Calculated properties

SiBrN(CH3)2* dissociation to SiN(CH3)2* + Br* over the hexagonal MoSi2(10-11) surface with Si termination was studied in rev-vdW-DF2, where its r(Si···Br) of the scissile bond in the transition structure equals 2.48 Å, its rigid-slab imaginary frequency at the first-order saddle point, given as a positive number equals 20 cm^-1, its net charge on the adsorbate at the saddle point (Bader partitioning) equals -0.25 e and its ΔE_ZPE‡ for the forward reaction equals -0.03 eV.
The point defect Mn_Hf in ordered Hf0.5Zr0.5O2 in Pc (spin-polarized, total moment 3 μB at charge state 0 and 4 μB at charge state -1) was studied in r2SCAN meta-GGA (remark: such values missed their lab check), where its reorganisation energy λ for q = 0, starting at the q = -1 equilibrium geometry equals 1.20 eV, its S_HR in charge state 0, from the geometry of charge state -1 equals 27, its accepting-mode phonon energy ħΩ for charge state 0, along the 0/-1 configuration coordinate equals 38 meV, its reorganisation energy λ for q = -1, starting at the q = 0 equilibrium geometry equals 1.42 eV, its S_HR in charge state -1, from the geometry of charge state 0 equals 39 and its accepting-mode phonon energy ħΩ for charge state -1, along the 0/-1 configuration coordinate equals 32 meV.
Isopropoxodimethylaluminium adsorbed on a full inhibitor layer of (dimethylamino)trimethylsilane (bound by SiMe3(NMe2) + H* → SiC3H9* + C2H7N; 2.8 per nm²), less one molecule per cell, on amorphous SiO2 surface bearing 4.1 OH groups per nm² (in-plane cell area 1.45 nm²) was studied in transition-state theory on HSE06-D3(BJ)//r2SCAN+rVV10 (remark: not checked against measurements; one patch of a glass that a learned potential made; the slab has a lower form; with estimated vibrations), where its Arrhenius parameter E_a of molecular desorption at 250 °C equals 1.09 eV, its log10 of the molecular desorption rate constant in s⁻¹ at 150 °C equals 7.0, its log10 of the molecular desorption rate constant in s⁻¹ at 250 °C equals 9.5 and its log10 of the molecular desorption rate constant in s⁻¹ at 350 °C equals 11.2.
a Ga dangling bond (backed by two As and one O) near the interface of Al2O3 on cation-terminated In0.5Ga0.5As(001) (0.5 Å into the In0.5Ga0.5As from interface 1, the upper cation-terminated (001) face of In0.5Ga0.5As against Al2O3, total charge +1, reaction: Ga-H + H in a bond of the channel → bare Ga + H2) was studied in r2SCAN meta-GGA (remark: one path at one site in one model; the bonds that change differ from those named; the reactants have a lower arrangement; the products have a lower arrangement; only H's modes are counted; not checked against measurements), where its ZPE correction to the forward barrier (H) equals -0.047 eV, its forward-barrier shift from zero-point motion with deuterium equals -0.033 eV, its ZPE(transition state) − ZPE(final state) for hydrogen equals -0.024 eV, its ZPVE correction to the reverse reaction barrier with D equals -0.017 eV, its zero-point energy correction to the reaction energy, with hydrogen equals -0.022 eV and its ZPE correction to ΔE_rxn with D in place of H equals -0.016 eV.
The point defect O_i in boron nitride (BN) in F-43m (charge state q = 0) was studied in r2SCAN meta-GGA, where its nearest-neighbor O–N distance equals 1.32 Å, its radial force constant of the shortest O–N pair equals 51.2 eV/Å², its O-B bond length (2 nearest B atoms) equals 1.44 Å and its radial force constant k_r between O and each of its 2 nearest B neighbours equals 17.5 eV/Å².
hexafluoroacetylacetone (enol) adsorbed on Si(100)-(2×1), with one OH and one H on each dimer, and every OH on the same side of the row (undissociated, 0.85 molecules/nm²) was studied in r2SCAN+rVV10 (remark: at best metastable, as a reacted form is lower in r2SCAN+rVV10), where its closest H···O hydrogen-bonding contact, surface O-H as donor equals 1.86 Å and its largest Δd(O-H) on adsorption equals -0.010 Å.
Within r2SCAN meta-GGA, the point defect Ti_Ni in nickel monoaluminide (NiAl) in Pm-3m (rich limits from the elemental reference phases or the onset of spontaneous vacancy formation, neglecting secondary compound phases) (remark: not checked against measurements) is found to have an E_sol(Ti), Ni-rich, μ_Ti = E_bulk(Ti) of 1.88 eV and an E_sol(Ti), Al-rich, μ_Ti = E_bulk(Ti) of 0.83 eV.
the aqueous cleavage of the Si-N bond of Si(OH)3-NH2 (a cluster model of silicon nitride) by OH⁻ (4 further explicit waters, etchant at 1 mol/L, associative path) was studied in DLPNO-CCSD(T)/CBS//B3LYP-D4 plus ωB97M-V/SMD solvation (remark: this method missed its lab check), where its G(TS4) − G(separated reactants) for Si-N cleavage at 25 °C equals -9.2 kJ mol⁻¹ and its Gibbs free energy of the product complex relative to the separated reactants at 25 °C equals -51.0 kJ mol⁻¹.
the Σ5 (001) twist grain boundary in bcc Mo was studied in DFT (PBEsol) (remark: the same calculation in r2SCAN missed its lab check), where its interfacial energy of the grain boundary equals 2.186 J m⁻².
Within r2SCAN meta-GGA, the point defect B_i in titanium disilicide (TiSi2) in Fddd (cell axes in order of increasing length a, b, c) is found to have an Ω_rel (supercell size: 192 sites) of 4.9 Å^3, a shortest defect–Si distance of 2.00 Å and a Bader charge of the B defect atom of -2.35 e.
Within r2SCAN-D4/SMD//B3LYP-D4, Si–O scission in Si(OH)2F-OH(aq) by HF + H3O⁺ (1 M pre-complexed etchant, +3 explicit H2O, associative route) (remark: this method missed its lab check; the change with temperature is unreliable) is found to have a log10 of the Eyring rate constant per bond (s⁻¹) at 80 °C and 1 M preassociated etchant of 4.8.
Within PBEsol with spin-orbit coupling, an α-In2Se3-type monolayer of Ga2Se3 (at -4% biaxial strain, relaxed from a polar start, fourfold metal below and sixfold above) (remark: not checked against measurements) is found to have a VBM energy at 0.23 of the Γ→M path referenced to the vacuum level above of -5.606 eV and a lowest conduction-band energy referred to the vacuum above (at 0.96 of the way from the zone centre to M) of -4.767 eV.
Within HSE06 on r2SCAN+rVV10 geometries, perovskite SrTiO3 with 1 Y for Ti and 1 Ta for Ti in 8 formula units (lowest arrangement found, stress-free, space group P1) (remark: not checked against measurements) is found to have a calculated band gap of 3.6 eV.
Within scalar-relativistic MP2, an isolated pair of neutral S and Cr atoms (lowest electronic state found, spin-unrestricted) (remark: unlike r2SCAN's) is found to have a net number of unpaired spins at a separation of 0.4 Å of 0.00, a net number of unpaired spins at a separation of 0.8 Å of 2, a net number of unpaired spins at a separation of 0.9 Å of 0.00, a net number of unpaired spins at a separation of 1 Å of 0.00, a net number of unpaired spins at a separation of 1.1 Å of 2 and a net number of unpaired spins at a separation of 1.2 Å of 2.
The manganese–vacancy pair moving on the aluminum sublattice in aluminum (Al) in Fm-3m (path: the lowest for long-range travel) was studied in DFT (PBEsol) (remark: a rival form or path lies close; this method missed its lab check), where its migration volume ΔV_m = ∂E_m/∂P equals 8.1 Å^3, its strain derivative of the migration barrier for biaxial strain in the (111) plane (tensile positive), minimum over orientations equals -72 meV/%, its highest slope of migration energy vs. tensile biaxial strain in the (111) plane among hop orientations equals -21 meV/%, its (∂E_m/∂ε)_min over orientations, uniaxial stress along [100], tension positive equals -63 meV/% and its max. dE_m/dε over orientations (uniaxial stress ∥ [100], tensile ε > 0) equals 13 meV/%.
Within optB88-vdW on rev-vdW-DF2 geometries, an ordered monolayer of the alcohol C4H10O (R-OH → RO* + ½ H2, R = butyl) on clean W(110) single-crystal surface (remark: not checked against measurements; a small difference, which magnifies errors) is found to have a reaction energy per additional molecule as coverage goes from 3.54 to 4.04 nm⁻² (negative if favourable) of -1.6 eV and a reaction energy per additional molecule as coverage goes from 4.04 to 4.72 nm⁻² (negative if favourable) of -1.1 eV.
a 3C-SiC crystal (F-43m) with 1.8×10²¹ phosphorus atoms per cubic centimeter incorporated on 3.7% of its silicon sites (without spin-orbit coupling, periodic arrangement of neutral dopant atoms, undoped bulk r2SCAN cell dimensions) was studied in r2SCAN meta-GGA (remark: not checked against measurements), where its host-core-aligned shift of the valence band maximum (VBM) with doping equals -0.057 eV, its VBM spectral weight equals 98 %, its proportion of the VBM wavefunction residing on P equals 0.7 %, its energy shift of the bottom of the conduction band on doping, with the cores of the host atoms lined up equals -0.082 eV, its CBM spectral weight equals 99 % and its projection of the CBM state onto P equals 5.7 %.
The point defect Au_Sc in scandium trialuminide (Al3Sc) in Pm-3m was studied in r2SCAN meta-GGA, where its QTAIM atomic charge q(Au) equals -2.38 e, its Au site moment, m(Au) equals 0.0 μ_B, its relaxation volume equals 3.0 Å^3 and its nearest Au–Al separation equals 2.57 Å.
Within rev-vdW-DF2, the reaction RuF4* → RuF3* + F* on Al-terminated RuAl(100) precovered with 11.2 F per nm² (slab cell with a surface area of 1.07 nm²) (remark: the surface itself rearranges; the layer rearranges into a higher form than its reference, and a lower one may exist) is found to have a r(Ru···F) of the scissile bond in the transition structure of 2.70 Å, a rigid-slab imaginary frequency at the first-order saddle point, given as a positive number of 86 cm^-1, a net charge on the adsorbate at the saddle point (Bader partitioning) of -2.95 e and a ΔE_ZPE‡ for the forward reaction of -0.04 eV.
an isolated pair of neutral H and Hg atoms (lowest electronic state found, positive if the Hg end is positive) was studied in scalar-relativistic r2SCAN, where its permanent dipole moment (PDM) at R = 1.3 Å equals -0.54 D, its permanent dipole moment (PDM) at R = 1.4 Å equals -0.36 D, its permanent dipole moment (PDM) at R = 1.5 Å equals -0.18 D and its permanent dipole moment (PDM) at R = 1.6 Å equals 0.00 D.
Within r2SCAN meta-GGA, C-for-Si substitution at the Si-terminated CoSi2(111)/N-terminated TaN(0001) (WC-type) CSL interface (one impurity atom per 0.86 nm², near-coincidence match of 7:12 surface cells, in-plane rotation 10.9°, misfit accommodated by straining TaN -2.2% and -2.2%) (remark: not checked against measurements; an idealized interface, with no sites tried inside the TaN; a lower structure may exist; the clean interface may be only metastable; the conductor would break within itself first; the fracture surfaces are metastable) is found to have an E_seg,FS (substitutional site in bulk CoSi2, solute on the CoSi2 fracture surface, negative if favourable) of -0.91 eV.
An O atom (bonded to 3 In and 1 Zn; 3.40 Å from the defect) at an O vacancy holding two H (charge 0; as two H on metals; the missing O was bonded to 2 In and 1 Zn; nearest metals In at 2.0 Å, In at 2.1 Å, Zn at 2.2 Å, Ga at 2.9 Å and Zn at 3.3 Å) in amorphous InGaZnO4 (cooled at 3 K/ps) was studied in LAK on r2SCAN geometries (remark: such values missed their lab check; a learned potential made the glass), where its C_Q (e²qQ/h) of ¹⁷O equals -2.55 MHz.
Within optB88-vdW//r2SCAN+rVV10, the reaction PhSH → SPh* + H* (by S-H scission, opening one of the surface's Si-N bonds; PhSH = benzenethiol) on amorphous Si3N4, surface groups: 4.3 NH2/nm² + 4.3 NH/nm² (in-plane cell area 1.16 nm²) (remark: not checked against measurements; its edge-sharing tetrahedra may be unusually reactive; one patch of a glass that a learned potential made; the slab has a lower form) is found to have an energy of the adsorbed products relative to the separated reactants, with surface annealing of -0.82 eV.
Within LAK on r2SCAN geometries, an O atom (bonded to 3 In and 1 Zn; 3.58 Å from the defect) at an O vacancy holding one H (charge -1; as H on metal; the missing O was bonded to 2 In and 1 Ga; nearest metals Ga at 2.0 Å, In at 2.7 Å, In at 3.0 Å, In at 3.1 Å and In at 3.4 Å) in amorphous oxide with a metal composition of In:Ga:Zn = 10:1:1 (remark: such values missed their lab check; a learned potential made the glass; it may ionize in a larger cell; metals trap two of the electrons, and in HSE06 such forms are almost never as stable as charge +1; includes a lasting rearrangement of the glass) is found to have a C_Q (e²qQ/h) of ¹⁷O of 3.24 MHz.